First-principles data

PBEsol gives Mg3HgSe4 (P-43m) an elastic stiffness constant C44 of 21.56 GPa, a polycrystalline Poisson's ratio ν (Hill average) of 0.363, a polycrystalline P-wave velocity of 3.861 km/s, a polycrystalline transverse sound velocity of 1.793 km/s and an elastic-constant Debye temperature TD of 200.8 K.
PET-OMat-S (machine-learned potential) gives Al2 Be1 P4 Si1 (I4̄2m, no. 121) an elastic stiffness constant C44 of 72.06 GPa, a polycrystalline Poisson's ratio ν (Hill average) of 0.227, a polycrystalline P-wave velocity of 8.244 km/s, a polycrystalline transverse sound velocity of 4.897 km/s and an elastic-constant Debye temperature TD of 606.4 K.
EAM (force field) gives AgCo7 (P4/mmm) an elastic stiffness constant C44 of 92.78 GPa, a polycrystalline Poisson's ratio ν (Hill average) of 0.364, a polycrystalline P-wave velocity of 5.049 km/s, a polycrystalline transverse sound velocity of 2.333 km/s and an elastic-constant Debye temperature TD of 341.9 K.
PET-OMAD-S (machine-learned potential) predicts that C1 N2 Zr3 (P6̄2m, no. 189) has an elastic stiffness constant C44 of 37.07 GPa and a polycrystalline Poisson's ratio ν (Hill average) of 0.325.
SevenNet-l3i5 (machine-learned potential) gives Al2 Li1 Sc3 (P4/mmm, no. 123) an elastic stiffness constant C44 of 40.49 GPa, a polycrystalline Poisson's ratio ν (Hill average) of 0.388, a polycrystalline P-wave velocity of 5.343 km/s, a polycrystalline transverse sound velocity of 2.286 km/s and an elastic-constant Debye temperature TD of 283.9 K.
PET-MAD-S 1.6 (machine-learned potential) predicts that Ba1 F1 N1 Sr1 (R3m, no. 160) has an elastic stiffness constant C44 of 9.17 GPa, a polycrystalline Poisson's ratio ν (Hill average) of 0.330, a polycrystalline P-wave velocity of 3.871 km/s, a polycrystalline transverse sound velocity of 1.951 km/s and an elastic-constant Debye temperature TD of 236.9 K.
PET-OMat-S (machine-learned potential) predicts that Ga3AlN2P2 (P3m1) has an elastic stiffness constant C44 of 45.28 GPa, a polycrystalline Poisson's ratio ν (Hill average) of 0.265, a HV (empirical estimate) of 8.264 GPa, a polycrystalline P-wave velocity of 6.362 km/s, a polycrystalline transverse sound velocity of 3.600 km/s and an elastic-constant Debye temperature TD of 472.7 K.
PBEsol predicts that Cd1 Pb4 S3 Se2 (I4mm, no. 107) has an elastic stiffness constant C44 of 12.49 GPa, a polycrystalline Poisson's ratio ν (Hill average) of 0.299, a polycrystalline P-wave velocity of 3.439 km/s, a polycrystalline transverse sound velocity of 1.841 km/s and an elastic-constant Debye temperature TD of 207.5 K.
SevenNet-l3i5 (machine-learned potential) predicts that BaCaOS (P63mc) has an elastic stiffness constant C44 of 18.33 GPa, a polycrystalline Poisson's ratio ν (Hill average) of 0.340, a polycrystalline P-wave velocity of 4.398 km/s, a polycrystalline transverse sound velocity of 2.166 km/s and an elastic-constant Debye temperature TD of 242.8 K.
PET-OMat-S (machine-learned potential) predicts that Al2 Ir2 Ni1 Pt1 (P4mm, no. 99) has an elastic stiffness constant C44 of 116.2 GPa, a polycrystalline Poisson's ratio ν (Hill average) of 0.322, a polycrystalline P-wave velocity of 4.881 km/s, a polycrystalline transverse sound velocity of 2.499 km/s and an elastic-constant Debye temperature TD of 349.0 K.
PET-OMAD-S (machine-learned potential) gives Ag2 Si1 Sn1 Sr1 (I4mm, no. 107) an elastic stiffness constant C44 of 37.34 GPa, a polycrystalline Poisson's ratio ν (Hill average) of 0.301, a polycrystalline P-wave velocity of 3.966 km/s, a polycrystalline transverse sound velocity of 2.114 km/s and an elastic-constant Debye temperature TD of 250.9 K.
SevenNet-l3i5 (machine-learned potential) gives Ag1 B1 Te2 (I4̄2d, no. 122) an elastic stiffness constant C44 of 19.00 GPa, a highest phonon frequency at q = 0 for the cell used in the calculation of 397.0 1/cm, a polycrystalline Poisson's ratio ν (Hill average) of 0.331, a polycrystalline P-wave velocity of 3.161 km/s, a polycrystalline transverse sound velocity of 1.588 km/s and an elastic-constant Debye temperature TD of 180.7 K.
PET-MAD-S 1.6 (machine-learned potential) predicts that KNaSn2Cl6 (R3) has an elastic stiffness constant C44 of 4.47 GPa, a polycrystalline Poisson's ratio ν (Hill average) of 0.303, a polycrystalline P-wave velocity of 2.180 km/s, a polycrystalline transverse sound velocity of 1.159 km/s and an elastic-constant Debye temperature TD of 121.1 K.
PET-OMat-S (machine-learned potential) predicts that Mg1 Sn2 Y1 (I4/mmm, no. 139) has an elastic stiffness constant C44 of 29.64 GPa, a polycrystalline Poisson's ratio ν (Hill average) of 0.263, a polycrystalline P-wave velocity of 4.024 km/s, a polycrystalline transverse sound velocity of 2.282 km/s and an elastic-constant Debye temperature TD of 258.9 K.
PET-MAD-S 1.6 (machine-learned potential) gives Ge1 Mo5 Si4 (P4/mmm, no. 123) an elastic stiffness constant C44 of 121.8 GPa, a polycrystalline Poisson's ratio ν (Hill average) of 0.352, a polycrystalline P-wave velocity of 6.045 km/s, a polycrystalline transverse sound velocity of 2.890 km/s and an elastic-constant Debye temperature TD of 401.4 K.
PBEsol predicts that C1 Li1 Lu1 (F4̄3m, no. 216) has an elastic stiffness constant C44 of 34.91 GPa, a polycrystalline Poisson's ratio ν (Hill average) of 0.274, a polycrystalline P-wave velocity of 4.736 km/s, a polycrystalline transverse sound velocity of 2.642 km/s and an elastic-constant Debye temperature TD of 365.6 K.
SevenNet-0 (machine-learned potential) gives Al2 Fe5 (R3̄m, no. 166) an elastic stiffness constant C44 of 49.36 GPa, a polycrystalline Poisson's ratio ν (Hill average) of 0.334, a polycrystalline P-wave velocity of 5.655 km/s, a polycrystalline transverse sound velocity of 2.825 km/s and an elastic-constant Debye temperature TD of 412.4 K.
MACE-MPA-0 (machine-learned potential) predicts that Cd3 Mg1 S2 Se2 (R3m, no. 160) has an elastic stiffness constant C44 of 27.71 GPa, a polycrystalline Poisson's ratio ν (Hill average) of 0.304, a polycrystalline P-wave velocity of 4.276 km/s, a polycrystalline transverse sound velocity of 2.268 km/s and an elastic-constant Debye temperature TD of 271.1 K.
SevenNet-0 (machine-learned potential) predicts that Bi1 Br6 Cs1 Zn1 (P312, no. 149) has an elastic stiffness constant C44 of 4.43 GPa, a polycrystalline Poisson's ratio ν (Hill average) of 0.334, a polycrystalline P-wave velocity of 2.128 km/s, a polycrystalline transverse sound velocity of 1.063 km/s and an elastic-constant Debye temperature TD of 102.9 K.
PBEsol predicts that Ge1 Na1 Sb1 (R3m, no. 160) has an elastic stiffness constant C44 of 11.31 GPa, a polycrystalline Poisson's ratio ν (Hill average) of 0.263, a polycrystalline P-wave velocity of 3.459 km/s, a polycrystalline transverse sound velocity of 1.960 km/s and an elastic-constant Debye temperature TD of 215.0 K.
Stillinger-Weber (force field) predicts that Se1 Te7 Zn8 (P4̄2m, no. 111) has an elastic stiffness constant C44 of 26.24 GPa, a polycrystalline Poisson's ratio ν (Hill average) of 0.326, a polycrystalline P-wave velocity of 3.936 km/s, a polycrystalline transverse sound velocity of 1.999 km/s and an elastic-constant Debye temperature TD of 220.7 K.
PBEsol predicts that MgZnPb2As4 (I-4) has an elastic stiffness constant C44 of 28.38 GPa, a polycrystalline Poisson's ratio ν (Hill average) of 0.317, a polycrystalline P-wave velocity of 3.583 km/s, a polycrystalline transverse sound velocity of 1.854 km/s and an elastic-constant Debye temperature TD of 204.4 K.
optPBE-vdW predicts that As1 Li1 Ru1 Ti1 (F4̄3m, no. 216) has an elastic stiffness constant C44 of 88.94 GPa, a polycrystalline Poisson's ratio ν (Hill average) of 0.318, a polycrystalline P-wave velocity of 5.712 km/s, a polycrystalline transverse sound velocity of 2.952 km/s and an elastic-constant Debye temperature TD of 409.2 K.
MACE-MPA-0 (machine-learned potential) predicts that Co3 Fe2 Ge1 (P3̄m1, no. 164) has an elastic stiffness constant C44 of 81.69 GPa, a polycrystalline Poisson's ratio ν (Hill average) of 0.306, a polycrystalline P-wave velocity of 6.267 km/s, a polycrystalline transverse sound velocity of 3.314 km/s and an elastic-constant Debye temperature TD of 485.3 K.